{"formula": "BiBO3", "sg": "P21/c", "case": "(100) surface", "xc": "r²SCAN", "ionization potential [eV]": 5.88}
{"formula": "lutetium oxysulfide(10-10) surface", "sg": "P63/mmc", "xc": "r²SCAN", "ionization potential [eV]": 5.90}
{"formula": "Sr3SnTe4(0001) surface", "sg": "R-3m", "xc": "r²SCAN", "ionization potential [eV]": 5.12}
{"formula": "orthorhombic lutetium tungstate(100) surface", "xc": "r²SCAN", "ionization potential [eV]": 8.29}